Computed values

Compound  Space group  Theory  Result
rhombohedral Cu6Co  R-3m  MACE-MPA-0 (machine-learned potential)  min. optical phonon freq. at Γ (imag. as negative) 46.99 cm⁻¹
rhombohedral Al4Ni2PtW  R3m  r2SCAN  volume 13.3 Å^3/atom